DFT results

1. a regular Si-Si bond with added H near the interface of SiO2 on Si0.75Ge0.25(001) strained to Si, 1.5 Å into the Si0.75Ge0.25 from interface 1: r²SCAN (remark: one site in one model; the passivant doesn't stay bonded at the defect; the defect moves or rebonds away from this site; not checked against measurements) H binding energy (positive if bound) relative to interstitial H 8.3 Å into Si0.75Ge0.25, Fermi level at the Si0.75Ge0.25 VBM 1.08 eV, binding energy of H (positive for bound) referenced to the H interstitial 8.3 Å deep in Si0.75Ge0.25, E_F at midgap of Si0.75Ge0.25 1.29 eV, binding energy of H (positive for bound) referenced to the H interstitial 8.3 Å deep in Si0.75Ge0.25, E_F at the conduction-band minimum of Si0.75Ge0.25 1.08 eV